{"formula": "W7Ta24Ge", "sg": "Fm-3m", "xc": "r2SCAN meta-GGA", "bulk modulus [GPa]": 223}
{"formula": "AlCuGeSe4", "sg": "I-4", "xc": "r2SCAN meta-GGA", "bulk modulus [GPa]": 45}